{"compound": "gamma-lithium aluminate", "system": "(001) slab, film thickness 7.8 Å", "method": "DFT-PBEsol", "valence band maximum below the vacuum level [eV]": 6.34}
{"compound": "rh-indium oxide", "system": "(10-11) slab, film thickness 4.6 Å", "method": "DFT-PBE", "valence band maximum below the vacuum level [eV]": 5.86, "experiment": "In2O3 (Ia-3): ionisation energy = 8.15 eV"}
{"compound": "ordered Sn0.75Ge0.25", "space_group": "P3m1, #156", "system": "(11-20) slab, hydrogen-terminated film, 4.5 Å thick", "method": "DFT-PBE", "valence band maximum below the vacuum level [eV]": 5.31}
{"compound": "Mo2S3Se", "space_group": "C2/m", "system": "sheet, 2 layers", "method": "DFT-r2SCAN", "valence band maximum below the vacuum level [eV]": 5.82}